Relaxed structures from a DFT study of Au on Sn's site in SnO2 (P42/mnm)

They can include metastable forms and reference structures, such as a clean host or a free molecule. Learned potentials proposed many of the starting structures, and made any amorphous part.

A periodic cell (AuO80Sn39, net moment 1 μB), relaxed in r2SCAN:
120
Lattice="9.5192 -4.7596 -6.4013 -4.7596 -9.5192 6.4013 -9.5192 4.7596 -6.4013" pbc="T T T"
O 0.971 -0.969 -11.081
O 1.478 -3.338 -9.579
O -1.461 -1.454 -9.584
Sn 0.018 -0.018 -9.583
O -3.283 1.445 -9.613
O -3.843 -5.689 -8.008
O -0.931 -3.847 -7.995
O 3.841 -3.846 -7.993
Sn -2.385 -2.385 -7.997
Sn 2.385 -2.392 -7.988
O -3.84 -0.926 -8.002
O 0.933 -0.934 -7.978
O -5.683 0.931 -8.005
O -3.334 -8.088 -6.402
O -1.484 -6.245 -6.4
O 3.306 -6.216 -6.401
Sn -4.764 -4.765 -6.405
Sn -0.012 -4.773 -6.398
Sn 4.765 -4.761 -6.399
O -3.309 -3.311 -6.402
O 1.453 -3.316 -6.39
O 6.216 -3.302 -6.407
O -6.217 -1.455 -6.403
O -1.459 -1.461 -6.402
Sn -4.759 0.001 -6.405
Sn 0 0 -6.401
O -8.06 1.457 -6.394
O -3.307 1.463 -6.413
O -5.655 -8.625 -4.804
O -0.935 -8.6 -4.798
O 3.849 -8.579 -4.811
Sn -2.396 -7.155 -4.788
Sn -7.132 -7.147 -4.818
Sn 2.379 -7.139 -4.802
Sn 7.157 -7.126 -4.788
O -3.837 -5.688 -4.804
O 0.917 -5.687 -4.798
O 5.69 -5.681 -4.8
O -5.682 -3.837 -4.802
O -0.934 -3.849 -4.804
O 3.835 -3.835 -4.795
Sn -7.137 -2.379 -4.801
Sn -2.385 -2.385 -4.807
Sn 2.373 -2.381 -4.793
O -8.597 -0.927 -4.799
O -3.836 -0.925 -4.804
O 0.919 -0.921 -4.8
O -5.685 0.912 -4.805
Sn -7.126 2.367 -4.783
O -1.426 -11.001 -3.178
Sn -0.003 -9.52 -3.2
Sn 4.758 -9.514 -3.207
O -3.311 -8.052 -3.183
O 1.455 -8.063 -3.202
O 6.218 -8.063 -3.202
O -6.2 -6.231 -3.215
O -1.458 -6.217 -3.2
O 3.301 -6.213 -3.201
Sn -9.52 -4.76 -3.201
Sn -4.755 -4.759 -3.203
Sn -0.005 -4.76 -3.198
Sn 4.76 -4.759 -3.2
O -8.061 -3.306 -3.2
O -3.301 -3.302 -3.201
O 1.44 -3.288 -3.186
O -10.977 -1.456 -3.199
O -6.215 -1.456 -3.199
O -1.448 -1.467 -3.218
Sn -9.517 -0.005 -3.194
Sn -4.757 0.001 -3.201
O -3.334 1.482 -3.223
Sn 2.366 -11.886 -1.618
O 0.925 -10.431 -1.596
O -5.679 -8.598 -1.601
O -0.923 -8.594 -1.597
O 3.837 -8.592 -1.602
Sn -7.133 -7.138 -1.608
Sn -2.375 -7.134 -1.594
Sn 2.378 -7.14 -1.6
O -8.595 -5.684 -1.606
O -3.826 -5.67 -1.597
O 0.922 -5.682 -1.599
O -10.45 -3.838 -1.601
O -5.677 -3.832 -1.603
O -0.922 -3.831 -1.597
Sn -11.916 -2.393 -1.613
Sn -7.139 -2.38 -1.599
Sn -2.363 -2.364 -1.613
Sn 2.373 -2.372 -1.583
O -8.609 -0.94 -1.59
O -3.825 -0.919 -1.603
O 0.896 -0.894 -1.597
O -1.453 -10.982 0.012
O 3.3 -10.976 -0.007
Sn -0.001 -9.52 0.004
O -3.301 -8.058 0.001
O 1.458 -8.064 0.002
O -10.975 -6.217 0.007
O -6.213 -6.203 -0.011
O -1.451 -6.208 0.001
Sn -9.525 -4.758 -0.002
Sn 0.005 -4.754 0.004
Sn -4.748 -4.746 -0.003
O -8.065 -3.303 0
O -3.276 -3.274 0
O -1.425 -1.43 0.001
Au 0 0 0
O 0.924 -10.45 1.604
O -5.693 -8.585 1.577
O -0.92 -8.593 1.601
Sn -7.144 -7.127 1.587
Sn -2.375 -7.134 1.596
O -8.601 -5.673 1.592
O -3.829 -5.672 1.594
O -0.917 -3.83 1.607
O -1.476 -10.964 3.212
Sn -4.777 -9.501 3.182
O -3.298 -8.065 3.183
O -6.238 -6.181 3.178
O -5.73 -8.55 4.681

A periodic cell (AuO80Sn39, charge -1, net moment 2 μB), relaxed in r2SCAN:
120
Lattice="9.5192 -4.7596 -6.4013 -4.7596 -9.5192 6.4013 -9.5192 4.7596 -6.4013" pbc="T T T"
O 0.95 -0.951 -11.102
O 1.477 -3.329 -9.59
O -1.468 -1.464 -9.589
Sn 0 0 -9.595
O -3.332 1.475 -9.589
O -3.834 -5.672 -8.009
O -0.92 -3.832 -8.002
O 3.834 -3.84 -7.994
Sn -2.385 -2.382 -8.002
Sn 2.383 -2.38 -8.001
O -3.845 -0.925 -7.999
O 0.927 -0.926 -7.989
O -5.694 0.922 -7.998
O -3.252 -8.015 -6.401
O -1.439 -6.198 -6.401
O 3.305 -6.217 -6.401
Sn -4.76 -4.77 -6.401
Sn 0.003 -4.755 -6.401
Sn 4.77 -4.764 -6.401
O -3.307 -3.306 -6.401
O 1.46 -3.305 -6.401
O 6.211 -3.299 -6.401
O -6.217 -1.456 -6.401
O -1.462 -1.457 -6.401
Sn -4.766 0.004 -6.401
Sn 0 0 -6.401
O -8.059 1.453 -6.401
O -3.31 1.458 -6.401
O -0.91 -8.591 -4.791
O 3.831 -8.594 -4.802
Sn -7.133 -7.147 -4.797
Sn -2.378 -7.139 -4.8
Sn 2.38 -7.139 -4.802
Sn 7.138 -7.14 -4.8
O -3.834 -5.672 -4.793
O 0.929 -5.684 -4.802
O 5.67 -5.687 -4.79
O -5.684 -3.832 -4.804
O -0.92 -3.832 -4.8
O 3.834 -3.84 -4.808
Sn -7.139 -2.38 -4.802
Sn -2.385 -2.382 -4.8
Sn 2.383 -2.38 -4.802
O -8.595 -0.927 -4.804
O -3.845 -0.924 -4.803
O 0.927 -0.926 -4.814
O -5.694 0.921 -4.804
Sn -7.146 2.388 -4.798
O -5.71 -8.568 -4.701
O -1.427 -10.994 -3.188
Sn 0.008 -9.526 -3.199
Sn 4.754 -9.519 -3.202
O -3.292 -8.055 -3.187
O 1.459 -8.064 -3.199
O 6.208 -8.066 -3.201
O -6.237 -6.19 -3.189
O -1.449 -6.213 -3.202
O 3.301 -6.215 -3.199
Sn -9.512 -4.766 -3.202
Sn -4.765 -4.759 -3.198
Sn 0.005 -4.76 -3.202
Sn 4.752 -4.753 -3.199
O -8.06 -3.304 -3.202
O -3.311 -3.306 -3.199
O 1.477 -3.329 -3.212
O -10.968 -1.453 -3.199
O -6.219 -1.455 -3.202
O -1.468 -1.464 -3.214
Sn -9.514 0 -3.198
Sn -4.767 0.006 -3.202
Sn 0 0 -3.207
O -3.332 1.475 -3.212
O 0.95 -0.951 -1.7
Sn 2.386 -11.907 -1.603
O 0.935 -10.44 -1.597
O -5.686 -8.593 -1.587
O -0.914 -8.595 -1.598
O 3.836 -8.592 -1.597
Sn -7.142 -7.139 -1.599
Sn -2.375 -7.137 -1.601
Sn 2.38 -7.139 -1.599
O -8.594 -5.679 -1.593
O -3.84 -5.687 -1.601
O 0.924 -5.687 -1.597
O -10.429 -3.832 -1.61
O -5.688 -3.835 -1.599
O -0.926 -3.847 -1.608
Sn -11.897 -2.379 -1.601
Sn -7.139 -2.38 -1.599
Sn -2.381 -2.38 -1.601
Sn 2.373 -2.372 -1.603
O -8.59 -0.925 -1.599
O -3.849 -0.928 -1.61
O -1.449 -10.977 0
O 3.3 -10.972 0
Sn 0.006 -9.523 0
O -3.297 -8.062 0
O 1.458 -8.063 0
O -10.971 -6.22 0
O -6.22 -6.214 0
O -1.453 -6.213 0
Sn -9.53 -4.755 0
Sn -4.763 -4.764 0
Sn 0 -4.749 0
O -8.065 -3.302 0
O -3.321 -3.321 0
O -1.508 -1.504 0
Au 0 0 0
O 0.935 -10.441 1.597
O -5.686 -8.593 1.588
O -0.914 -8.595 1.598
Sn -7.142 -7.139 1.6
Sn -2.375 -7.137 1.601
O -8.594 -5.679 1.593
O -3.84 -5.687 1.601
O -0.926 -3.847 1.608
O -1.428 -10.994 3.189
O -3.292 -8.055 3.188
O -6.237 -6.19 3.189
O -5.71 -8.568 4.701
